First-principles data

r2SCAN run on PtAlNbO6 [P-1] finished: formation enthalpy = -2.3 eV atom⁻¹